Compound & Space group & System & Theory & Remark & Result \\
\hline
Mo2AsS2 & P21/m & (010) surface, 9.5 Å film & MS-PBEl & - & electronic density of states near the Fermi level (within about 0.2 eV) 0.368 states/eV per atom \\
Cr3 V5 & P4/mmm & - & GGA-PBEsol & - & electronic density of states near the Fermi level (within about 0.2 eV) 1.171 states/eV per atom \\
Nb1 Zn5 Zr4 (110) & P4/mmm & slab thickness = 7.1 Å & HSEsol & - & electronic density of states near the Fermi level (within about 0.2 eV) 0.753 states/eV per atom \\
Ni1 Ru4 Y5 (110) & P4/mmm & slab thickness = 7.1 Å & OFR2 & - & electronic density of states near the Fermi level (within about 0.2 eV) 1.151 states/eV per atom \\
NiAuSn4 & P21/c & (001) surface, 13.2 Å film & GAM & doubtful & electronic density of states near the Fermi level (within about 0.2 eV) 0.568 states/eV per atom \\
Ca2 La1 Mg3 (110) & P4/mmm & slab thickness = 11.0 Å & HSE & - & electronic density of states near the Fermi level (within about 0.2 eV) 0.797 states/eV per atom \\
Ca2CuO2Cl2 & I4/mmm & (100) surface, 3.8 Å film & r²SCAN & - & electronic density of states near the Fermi level (within about 0.2 eV) 0.197 states/eV per atom \\
Cu1 Fe2 Rh3 (10-10) & P-3m1 & slab thickness = 3.6 Å & HSE & - & electronic density of states near the Fermi level (within about 0.2 eV) 0.427 states/eV per atom; spin polarisation near the Fermi level -49.95 %; largest on-site spin moment 3.680 Bohr magnetons \\
Pd3 Pt1 (11-20) & P-6m2 & slab thickness = 4.1 Å & GGA-PBEsol & - & electronic density of states near the Fermi level (within about 0.2 eV) 2.364 states/eV per atom \\
Fe1 Ta1 Zr2 & - & (110)-oriented slab, approx. thickness 9 Å, Ru instead of the outermost Fe & HSEsol & - & electronic density of states near the Fermi level (within about 0.2 eV) 0.682 states/eV per atom \\
Ag1 Mg1 Sr1 (001) & Pnma & slab thickness = 8.8 Å & HSE & doubtful & electronic density of states near the Fermi level (within about 0.2 eV) 0.421 states/eV per atom \\
CaZn3Al & I4mm & (100) surface, 10.4 Å film & DFT-LDA & - & electronic density of states near the Fermi level (within about 0.2 eV) 0.498 states/eV per atom \\
Ca2 Ir1 La1 (100) & Pnma & slab thickness = 11.3 Å & HSE & - & electronic density of states near the Fermi level (within about 0.2 eV) 0.801 states/eV per atom \\
Ga1 Ir2 W1 (110) & P4/mmm & slab thickness = 4.0 Å & HSE & - & electronic density of states near the Fermi level (within about 0.2 eV) 0.702 states/eV per atom \\
P2 Sc3 (010) & Pnma & slab thickness = 5.6 Å & WC & - & electronic density of states near the Fermi level (within about 0.2 eV) 1.083 states/eV per atom \\
Au1 Ba1 O2 & R-3m & - & GGA-PBEsol & - & electronic density of states near the Fermi level (within about 0.2 eV) 1.444 states/eV per atom; Fermi velocity averaged over the Fermi surface 1.615 10⁵ m/s; VRH shear modulus G 11.63 GPa; E$_{VRH}$ 32.32 GPa; single-crystal elastic constant C11 62.85 GPa; single-crystal elastic constant C12 31.91 GPa \\
AuSn2Sb & R3m & (11-20) surface, 6.2 Å film & r²SCAN & doubtful & electronic density of states near the Fermi level (within about 0.2 eV) 0.392 states/eV per atom \\
As2 Ca1 Ru2 (100) & I4/mmm & slab thickness = 8.3 Å & MGGAC & - & electronic density of states near the Fermi level (within about 0.2 eV) 0.505 states/eV per atom \\
Ru2ZnAl3 & P4/mmm & - & GGA-PBEsol & - & electronic density of states near the Fermi level (within about 0.2 eV) 0.275 states/eV per atom; VRH shear modulus G 95.86 GPa; E$_{VRH}$ 241.9 GPa; single-crystal elastic constant C11 275.5 GPa; single-crystal elastic constant C12 120.0 GPa; single-crystal elastic constant C13 114.0 GPa \\
Hf2TaGe6 & C222 & - & HSE & - & electronic density of states near the Fermi level (within about 0.2 eV) 0.234 states/eV per atom \\
Mn1 Ti2 Zr1 & P4/mmm & - & DFT-LDA & - & electronic density of states near the Fermi level (within about 0.2 eV) 1.249 states/eV per atom; Fermi velocity averaged over the Fermi surface 2.262 10⁵ m/s \\
Al3 Cu3 Ni1 & R3m & - & HSEsol & - & electronic density of states near the Fermi level (within about 0.2 eV) 0.263 states/eV per atom \\
In1 La1 Pd1 Pt1 & R3m & - & rev-vdW-DF2 & - & electronic density of states near the Fermi level (within about 0.2 eV) 0.511 states/eV per atom; Fermi velocity averaged over the Fermi surface 5.789 10⁵ m/s \\
Au1 La4 Ru1 (001) & C2/c & slab thickness = 12.2 Å & r²SCAN+SOC & - & electronic density of states near the Fermi level (within about 0.2 eV) 1.012 states/eV per atom \\